formula; symmetry; method; remark; result
C5H16Cl2MgO9P2; P-1; r2SCAN+rVV10; -; "elastic constant C44 6.2 GPa; elastic constant C55 8.1 GPa; elastic constant C66 12.9 GPa; elastic constant C14 -2.5 GPa; elastic constant C15 -1.6 GPa; elastic constant C16 1.8 GPa"
CoAlW2O8; P-1; r2SCAN+U; -; "elastic constant C44 66.7 GPa; elastic constant C55 99.8 GPa; elastic constant C66 84.6 GPa; elastic constant C14 -3.2 GPa; elastic constant C15 -1.4 GPa; elastic constant C16 -25.1 GPa"
Ca2FeAl2Si4BO16; P-1; r2SCAN+U; -; "elastic constant C44 84.4 GPa; elastic constant C55 61.3 GPa; elastic constant C66 80.4 GPa; elastic constant C14 -9.6 GPa; elastic constant C15 -0.6 GPa; elastic constant C16 -0.2 GPa"
PbSe2; Pnnm; r2SCAN+rVV10; elastically unstable; "elastic constant C11 48.7 GPa; elastic constant C12 42.6 GPa; elastic constant C13 25.7 GPa; elastic constant C22 87.7 GPa; elastic constant C23 31.3 GPa; elastic constant C33 39.4 GPa"